Computed values

Within rev-vdW-DF2//r2SCAN+rVV10, the reaction Zr(acac)2* + F* + Hacac(g) → Zr(acac)3* + HF(g) at a top Zr atom (originally bonded to already come out onto the surface, 6.4 Å from its site, and has 6 F) on surface-fluorinated monoclinic ZrO2(-111) (F coverage: 18.0 atoms/nm²) (after surface restructuring, in a cell of 1.33 nm²) (remark: not checked against measurements; crowded by its periodic images; includes a rearrangement of the surface; the surface has many rebuilt forms, and lower ones may exist; the surface is metastable, as it has a lower form) is found to have a reaction energy of the ligand's uptake of 0.23 eV.